First-principles data

Crystal & Space group & System & Theory & Remark & Result \\
\hline
Ni₃InSnSe₂ & No. 166 & neutral tin antisite on the indium site, 28-atom supercell, elemental reference states & PBEsol & - & energy of formation 0.19 eV \\
Sr₂AsCl (11-20) & No. 166 & 8.9 Å slab & r2SCAN & - & E_vac − E_CBM 2.29 eV \\
Au₂Ag₂GaSn₇ & No. 8 & small pair separation & SevenNet-0 (machine-learned potential) & doubtful & pair interaction energy E_int (negative values indicate attraction) -0.019 eV \\
PdAg₈ & No. 139 & - & r2SCAN & - & crystallographic density Dx 10.52 g/cm^3; mean distance to the closest neighbouring atom 2.862 angstrom; lattice parameter a 8.648 angstrom; length of lattice vector c 4.092 angstrom; avg. distance from Ag to its 12 NNs 2.888 angstrom \\